| formula | symmetry | system | method | density of states within about 0.2 eV of the Fermi level [states/eV per atom] |
|---|---|---|---|---|
| tetragonal MgTi2Ga2 | P4/mbm, no. 127 | (1 0 0) surface plane, thickness t = 3.5 Å | DFT-r2SCAN | 1.355 |